Computed values

freestanding (101)-oriented tetragonal Hf0.5Zr0.5O2 (P42/nmc) thin film with a thickness of 4 cation layers, clean slab, Hf and Zr on alternating planes, indexed to a 3.6 × 3.6 × 5.2 Å bulk cell / r²SCAN+rVV10 (remark: not checked against measurements) / surface stress along the cell's 7.16 Å edge (positive if tensile): 5.74 N/m / surface stress perpendicular to the cell's 7.16 Å edge (positive if tensile): 4.93 N/m / magnitude of the shear surface stress along the cell's 7.16 Å edge: 0.08 N/m